| compound | symmetry | system | theory | result |
|---|---|---|---|---|
| InAlP₂ | P4̄m2 | Sr substitutional on In (SrIn) | DFT-r2SCAN | Bader charge of the Sr atom in charge state -1 1.42 e |
| SrF2(111) | - | top Sr atom (originally bonded to 7 F) carrying 1 TMEDA (TMEDA = tetramethylethylenediamine), 1.29 nm² cell | r2SCAN+rVV10 | atoms-in-molecules (AIM) Bader charge of Sr 1.71 e; net Bader charge of all ligands 0.02 e; outward displacement Δz of the strontium atom 0.08 angstrom; d_min(Sr–surface) 2.46 angstrom; number of remaining Sr–surface bonds 7 |